First-principles data

According to B3LYP-D4/C-PCM, the third transition state in the aqueous cleavage of the Ga-O bond of Ga(OH)2(H2O)-OSn(OH)3 (a cluster model of an oxide of In, Ga, Zn or Sn, such as IGZO or ITO) by oxalic acid (3 further explicit waters, etchant at 1 mol/L, a path on which the metal first binds the new group; at this point: Ga-O breaks) has an abs(ν<sub>imag</sub>) of 70 cm-1.
At the ωB97X-D3(BJ) level, the transition state of the gas-phase abstraction Al(CH3CH(CH3)O)(CH3)2 + CF3 → Al(CH3CH(CH2)O)(CH3)2 + CHF3 (S = 1/2 pathway) shows an imaginary-mode wavenumber (magnitude) of 1716 cm-1, a net charge of the first reactant fragment from Hirshfeld population analysis of -0.05 e and a net spin population on the first reactant fragment of 0.52.
At the ωB97X-D3(BJ) level, the transition state of the gas-phase ligand exchange Ti(CH3)CpCl2 + Al(CH3)3 → Ti(CH3)2CpCl + Al(CH3)2Cl (singlet PES, step 2/2) shows an imaginary-mode wavenumber (magnitude) of 61 cm-1, a bond length d_Ti–H of the additional bond between the two reacting species of 2.26 Å, a Mayer bond order of the additional Ti–H bond between the two reactants of 0.14 and a net charge of the first reactant fragment from Hirshfeld population analysis of -0.01 e.
At the ωB97X-D3(BJ) level, the transition state of the gas-phase protolysis Ni(CH2CHCH2)Cp + H2O2 → Ni(OOH)Cp + CH3CHCH2 (on the triplet surface) shows an imaginary-mode wavenumber (magnitude) of 1211 cm-1, a net charge of the first reactant fragment from Hirshfeld population analysis of 0.05 e and a net spin population on the first reactant fragment of 1.90.